First-principles data

Q: What does r²SCAN+U+rVV10 give for K2NiF4-type Sr2FeO4?
A: The average volume per atom is 13.1 A^3/atom.